Computed values

W(110) with 3.5 Br per nm² on its terrace, etch step *WBr3 + *Br → WBr4(g) (the W is an adatom, and takes Br from the terrace), 1.13 nm² cell by r2SCAN+rVV10 (remark: the saddle covers only part of the step; the saddle may be that of another motion) → r(W-Br) at the TS, bond formed 3.95 Å, W-Br interatomic distance at the saddle point, shorter of two bonds the reaction breaks 2.66 Å, W-Br interatomic distance at the saddle point, longer of two bonds the reaction breaks 3.80 Å, lower bound on the imaginary frequency of the transition state 32 cm-1